First-principles data

| Crystal | Space group | System | Functional | Density of electronic states g(E) within roughly 0.2 eV on either side of the Fermi level [states/eV per atom] |
|---|---|---|---|---|
| Ga4C | P-43m | at 6 GPa | RPBE | 0.308 |